Calculated properties

Task: estimate the ωB97M-V//r2SCAN+rVV10 result for the ligand transfer O* + SO2Cl2 → O-SO2Cl* + Cl*, which hands Cl to a top Y atom (originally bonded to 5 O) on bare bixbyite Y2O3(111) surface (1.94 nm² surface cell) (remark: not checked against measurements; a barrierless path may exist; a higher saddle may lie on the way; the saddle covers only a later part of the step).
Answer: activation barrier (from the adsorbed state) 0.37 eV, transition-state energy (relative to the separated reactants) -0.67 eV and overall barrier (largest rise from any state to a later one) 0.37 eV